Q: What does PBEsol on rescaled r2SCAN geometries give for the Cu-P pair (Cu on Mo's site and P on Mo's site) in Mo [Im-3m] (108-site supercell) (remark: the same calculation in r2SCAN missed its lab check on indium's pairs in Cu and Ag)?
A: The Eb of the most stable configuration found (Eb > 0 for attraction) is 0.157 eV.

Task: estimate the PBEsol on rescaled r2SCAN geometries result for the Si-C pair (Si on Ru's site and interstitial C) in Ru [P63/mmc] (96-site supercell, 2.05 Å apart, sharing no host neighbours, C beside 5 Ru) (remark: not checked against measurements; the interaction reaches far, so further shells and periodic images may matter).
Answer: binding energy (positive for attraction) -0.162 eV